Calculations on interstitial O in Al7BN8 in Cm (an ordered alloy) with DD-RSH-CAM (remark: a lower state may be missing; a charge may not be stable; the guest may have taken a host atom's site; this method missed its lab check) yield a highest stable charge of 4 e.
Calculations on interstitial Mg in α-Al2O3 in R-3c with r2SCAN with HSE06 band edges (remark: a lower state may be missing; a further charge may be stable) yield a highest stable charge of 2 e and a lowest stable charge of 1 e.
With DD-RSH-CAM, we obtain for Cd-site Ta (Ta_{Cd}) in zinc-blende cadmium(II) sulfide (remark: a further charge may be stable) a highest stable charge of 3 e and a lowest stable charge of 0.00 e.
With DD-RSH-CAM, we obtain for Al-site Mo (Mo_{Al}) in zinc-blende aluminum monophosphide a highest stable charge of 1 e and a lowest stable charge of -1 e.
With r2SCAN with HSE06 band edges, we obtain for interstitial Li in 3C-SiC in F-43m (remark: a lower state may be missing) a highest stable charge of 1 e and a lowest stable charge of 0.00 e.
Calculations on Zn in an interstitial position (Znᵢ) in trigonal yttrium oxide fluoride with HSE06 (remark: a further charge may be stable; a lower state may be missing; this method missed its lab check) yield a highest stable charge of 2 e and a lowest stable charge of 0.00 e.
Calculations on Br on S's site in free-standing monolayer 1T-PtS2 with HSE06 yield a highest stable charge of 1 e and a lowest stable charge of -1 e.
With DD-RSH-CAM, we obtain for Au on Ga's site in wurtzite GaN in P63mc a highest stable charge of 1 e and a lowest stable charge of -2 e.
With DD-RSH-CAM, we obtain for interstitial Cr in ZnTe in F-43m (remark: a lower state may be missing; this method missed its lab check) a highest stable charge of 2 e.
Calculations on Si-site Mo (Mo_{Si}) in sinoite (disilicon dinitride oxide) with DD-RSH-CAM (remark: a further charge may be stable) yield a highest stable charge of 2 e.
Calculations on Zn-site Bi (Bi_{Zn}) in ZnO (zinc monoxide) with r2SCAN with HSE06 band edges (remark: a further charge may be stable) yield a highest stable charge of 1 e and a lowest stable charge of 0.00 e.
Calculations on Ru on In's site in zinc-blende InSb in F-43m with r2SCAN+rVV10 with HSE06 band edges (remark: this method missed its lab check) yield a highest stable charge of 1 e and a lowest stable charge of 0.00 e.
Calculations on O in an interstitial position (Oᵢ) in AlN (aluminium nitride) with HSE06 (remark: a lower state may be missing; this method missed its lab check) yield a highest stable charge of 1 e and a lowest stable charge of -2 e.
Calculations on Ga-site Ag (Ag_{Ga}) in corundum-type gallia with DD-RSH-CAM yield a highest stable charge of 2 e and a lowest stable charge of -2 e.
Calculations on Y on Ge's site in alpha-quartz GeO2 in P3121 with HSE06 (remark: not checked against measurements) yield a highest stable charge of 3 e and a lowest stable charge of -1 e.
Calculations on Dy-site Ti (Ti_{Dy}) in bixbyite dysprosium(III) oxide (site 8a, first coordination shell 6 × O, average site–O distance 2.28 Å) with DD-RSH-CAM (remark: this method missed its lab check) yield a highest stable charge of 1 e and a lowest stable charge of -1 e.